First-principles data

Task: estimate the r2SCAN+rVV10 result for Tb2Te2Se (Pnma).
Answer: volume per atom 29 Å3/atom

Q: What does r2SCAN+rVV10 give for K1 P1 Te2 Y2 (P3̄m1)?
A: The formation enthalpy is -1.7 eV per atom.

Task: estimate the r²SCAN result for Ba1 F6 Nb1 (R3̄).
Answer: calculated E_gap 0.7 eV

Q: What does r²SCAN give for Hf9 In4 N6 (P3̄m1)?
A: The total magnetic moment per atom is 0.0 Bohr magnetons per atom.

Q: What does r²SCAN give for NaAlO2 (Cm)?
A: The formation enthalpy is -2.8 eV per atom.
In the lab, NaAlO2 (Pna21) shows a formation enthalpy of -1133.1 kJ/mol (298 K).

Q: What does r2SCAN+rVV10 give for the (011̄8) surface plane of In3 Se2 (R3̄m)?
A: The work function Φ is 4.2 eV.

Task: estimate the r²SCAN result for La6 Pd7 Se3 (P4/mmm).
Answer: volume per atom 24 Å3/atom

Task: estimate the r²SCAN result for O3 Sr1 (Aea2).
Answer: G 20 GPa and E 54 GPa